compound, symmetry, case, method, remark, result, observed
A-type Y2O3, P-3m1, "(11-20) surface, 9.2 Å film", LDA, -, calculated smallest direct gap 2.741 eV, bulk Y2O3 (Ia-3): band gap 5.6 eV (approximate)
fcc Cu, -, "(110)-oriented surface, 7.6-Å-thick slab", AM05, -, work function 4.46 eV, "work function 4.7 eV (fcc, (110) face)"
Mg2TiGeO6, R3, "neutral Ti on the Mg site (site 2 of 2), supercell of 40 atoms", BLYP, -, net spin magnetisation per cell 2 μ_B; largest single-site spin moment (m_max) 0.819 μ_B, -
La2SO6, C2/c, "(001)-oriented surface, 4.0-Å-thick slab", PBE, -, ionization energy 5.38 eV, -
In3PAsSb, P3m1, "(11-20) surface, 8.7 Å film", PBE, -, CBM depth below vacuum 3.67 eV, -
TiO2, P3221, -, SCAN, -, calculated band gap 3.85 eV, TiO2 (phase not stated): band gap 3.0 eV (298 K)
rock-salt HfN, Fm-3m, "neutral Hf vacancy, 32-atom cell", r2SCAN, -, average outward relaxation of the first-neighbor shell around the defect 0.060 Å; maximum atomic displacement in the host lattice 0.060 Å, -
KTaO3, P4/mmm, "Cl substitutional on O (site 1 of 2), doped at 1 in 18, biaxially strained by -1% in the (001) plane", PBE, -, unit cell dimension a 3.988 Å; unit-cell parameter c 4.152 Å; avg. dopant–NN distance (2 neighbors) 2.299 Å; change in cell volume per atom 2.680 %, -
α-cristobalite SiO2, P41212, "(001) surface, 8.8 Å film", PBE, -, CBM depth below vacuum 4.46 eV, SiO2 (amorphous): electron affinity 0.9 eV (298 K)
TlGaSSe, -, "Cd substitutional on Tl in a sheet, dopant: Cd, 25%", PBEsol, doubtful, work function 5.57 eV, -
YIn2N3, Immm, "(010)-oriented surface, 9.7-Å-thick slab", vdW-DF-C09, -, ionization energy 4.09 eV, -
ordered ZnSe0.25S0.75, P-43m, "neutral Se monovacancy, pure-element reservoirs, 32-atom supercell", PBEsol, -, defect formation enthalpy ΔHf 3.51 eV, -
Pt, Fm-3m, "(001) surface, 4.0 Å film", r2SCAN, -, electronic DOS in a window of about ±0.2 eV centered on the Fermi energy 1.864 states/eV per atom, -
SrZrO2, R3m, -, PBEsol, -, cell volume per atom 18.7 A^3/atom, -
La2CuSi, P4/mmm, "(110)-oriented surface, 10.3-Å-thick slab", PBE, -, calculated band gap 0.00 eV, -
cubic K2CrF6, -, -, revPBE, -, largest single-site spin moment (m_max) 1.678 μ_B, -
MoO3, -, "P substitutional on O (site 1 of 3) in a sheet, dopant: P, 8.33%", LDA, -, calculated largest Eg near the Fermi energy 0.295 eV; calculated occupied-unoccupied gap 0.295 eV, -
Re3WS4Se4, R3m, -, rev-vdW-DF2, doubtful: it includes the strain energy of another functional's geometry, excess enthalpy over a mechanical mixture of R3m WSSe and R3m ReSSe -28.34 meV/atom, -
Si2CGe, P3m1, "(11-20)-oriented surface, 7.0-Å-thick slab", PET-OMAD-S (machine-learned potential), -, surface formation energy 0.61 J/m2, -
InGa3PBi2Sb, Cm, -, PET-OMAD-S (machine-learned potential), -, Voigt–Reuss–Hill shear modulus 20.56 GPa; E_VRH 53.83 GPa; maximum zone-centre phonon frequency ω_max of the modelled cell 290.3 cm-1; excess enthalpy over a mechanical mixture of R3m InGa3PSb3 and R3m InGa3PBi3 3.644 meV/atom; Poisson's ratio (Voigt–Reuss–Hill average) 0.309; aggregate compressional wave velocity VP 3.410 km s⁻¹, -
ordered W0.6Mo0.4, I4/mmm, -, PBEsol, -, unit cell dimension a 3.144 Å; unit-cell parameter c 15.72 Å; density ρ 15.88 g/cm^3; average nearest-neighbour interatomic distance 2.721 Å; minimum nearest-neighbour distance 2.716 Å, -
BiSb3Se2Te4, -, nanosheet, PBE+D3(BJ), -, calculated largest Eg near the Fermi energy 0.677 eV; calculated occupied-unoccupied gap 0.677 eV, -
Li2Be2GeS, P4mm, "neutral S monovacancy, pure-element reservoirs, 24-atom supercell", LDA, doubtful: it includes the strain energy of another functional's geometry, defect formation enthalpy ΔHf 3.71 eV, -
Ni, Fm-3m, -, PBE, -, unit cell dimension a 3.517 Å; density ρ 8.959 g/cm^3; average nearest-neighbour interatomic distance 2.487 Å; average nearest-neighbor distance around Ni (CN = 12) 2.487 Å, "a = 3.524 Å (fcc), density 8.9 g/cm³ (fibre)"